Computed values

SnAu<sub>3</sub>Sr<sub>2</sub> (space group Pmm2, orthorhombic) | r2SCAN+rVV10 | density 9.54 g/cm³ | energy relative to competing phases 42 meV/atom | cohesive energy of the solid 3.88 eV per atom | density of states at the Fermi level 0.34 per eV per atom